Crystal & Space group & System & Theory & Lattice thermal conductivity in its best direction at 300 K by the Boltzmann equation in r2SCAN [W/(m K)] & Mean lattice thermal conductivity with one isotope of each element at 300 K by the Boltzmann equation in r2SCAN [W/(m K)] & Share of the heat-carrying phonons' scattering that is by four-phonon collisions at 300 K by the Boltzmann equation in r2SCAN [%] & Free path beyond which half of the heat is carried at 300 K by the Boltzmann equation in r2SCAN [nm] \\
\hline
Sr3TeO6 & P2_1/c & temperature: 300 & r2SCAN meta-GGA & 1.39 & 1.28 & 11 & 10.3 \\
HfTiCl4 & Pmmn & temperature: 300 & r2SCAN+rVV10 & 29.52 & 17.63 & 3 & 81.4 \\